First-principles data

Q: What does DFT-r2SCAN give for hexagonal Co6Si2B (P-62m) (remark: metallic, and in good metals electrons carry most of the heat)?
A: The Pugh ratio (K/G) is 2.29, the longitudinal wave speed cL is 6.85 km/s, the vt is 3.60 km/s, the average acoustic velocity is 4.03 km/s, the Debye temp. is 555 K and the κ_min is 1.7 W/(m·K).